DFT results

formula & case & method & remark & result \\
\hline
hexagonal boron nitride & N antisite on the B site next to an Al dopant on a B site, at the measured lattice, charge -1, spin 1/2, about C1 symmetry, nucleus: N with 3 B at 1.44 to 1.50 Å, 1.5 Å from the atom with the most spin & r²SCAN on HSE06 geometries & this charge is never the stable one; a lower, rearranged state exists; in a test radical the isotropic part was over 25% off the all-electron value & ¹⁴N Fermi contact hyperfine constant 28.9 MHz; ¹⁴N anisotropic hyperfine constant b (A∥ = a + 2b) 4.14 MHz \\
amorphous Ga-Zn oxide (Ga:Zn = 2:1) & O atom (neighbours Ga at 1.82 Å (which has 4 O), Ga at 1.83 Å (4 O), Zn at 2.02 Å (4 O); 2.28 Å from the defect) at an O vacancy (charge +2; the missing O was bonded to 3 Ga; nearest metals Ga at 2.3 Å, Ga at 2.4 Å, Ga at 2.7 Å, Zn at 2.9 Å and Ga at 3.1 Å), 1 eV broadening, energy scale calibrated to ZnO's measured peak & LAK with a full core hole on r²SCAN geometries & not checked against measurements; a learned potential made the glass; includes a lasting rearrangement of the glass & peak absorption cross section at the oxygen K edge (1st peak out of 2) 1.20 Mb; O K-edge absorption cross section at the 2nd of 2 peaks 0.41 Mb \\
amorphous In-Zn-O with In:Zn = 1:5 & Zn atom (bonded to 4 O; 2.40 Å from the defect) at interstitial H (charge -1; as a hydroxyl; nearest metals Zn at 2.4 Å, Zn at 2.4 Å, Zn at 2.5 Å, Zn at 2.6 Å and Zn at 2.6 Å) & LAK on r²SCAN geometries & such values missed their lab check; a learned potential made the glass; it may ionize in a larger cell; metals trap two of the electrons, and in HSE06 such forms are almost never as stable as charge +1; includes a lasting rearrangement of the glass & ⁶⁷Zn quadrupolar coupling constant C_Q 13.3 MHz \\
wurtzite aluminium nitride & Li dopant on an Al site next to a C dopant on a N site, charge 0, spin 1/2, about Cs symmetry, nucleus: Al with 4 N at 1.86 to 2.04 Å, 3.21 Å from the atom with the most spin, mean of 2 alike & r²SCAN on HSE06 geometries & this charge is never the stable one; the isotropic part lacks core polarization & ²⁷Al Fermi contact coupling A_iso 31.4 MHz; b(²⁷Al) = (A_∥ − A_iso)/2 3.25 MHz \\